A C atom (in a molecule with no bond to the surface; bonded to 3 H and N; one of 6 alike) of intact adsorbed ZrCp(NMe2)3 on non-crystalline SiO₂ carrying 4.1 OH per nm² of surface (coverage = 0.69/nm2) was studied in PBEsol ΔSCF on r2SCAN+rVV10 geometries (remark: its lab check passed, but had no case like this; one small patch, and a learned potential made the glass; the surface is metastable, as it has a lower form; at best metastable, as a reacted form is lower), where its binding energy E_b of the carbon 1s level with respect to the vacuum level of the surface without adsorbates (calibrated to one measured line) equals 291.27 eV.